First-principles data

compound	case	method	remark	q for all EF within the Ge band gap [e]
a regular Ge-Ge bond with added O near the interface of nitrided GeO2 on Ge(001)	1.1 Å into the Ge from interface 2	r²SCAN	one site in one model; shallow levels aren't counted; the defect moves or rebonds away from this site	0.00